Simulation summary

| formula | space group | case | functional | work function [eV] |
|---|---|---|---|---|
| (11-20)-oriented BaPdSbO6 surface | P312, #149 | 7.9 Å thick film | HSE06 | 7.13 |